compound & space group & system & method & EA [eV] & observed \\
\hline
rutile GeO$_{2}$ (0 0 1) surface & P4$_{2}$/mnm, #136 & thickness t = 7.3 Å & PBEsol & 6.63 & - \\
rhombohedral Bi2Se3 & R-3m & sheet, 2 layers & PBE+D3 & 5.07 & - \\
wurtzite AlSb & P63mc & (10-10) surface, 11.4 Å film & HSE06@PBE & 3.55 & AlSb (zincblende, F-43m): electron affinity = 3.65 eV \\
BiInBr$_{6}$ & - & 2D sheet, with +2.4% equibiaxial strain applied in the sheet plane & HSE06 & 3.84 & - \\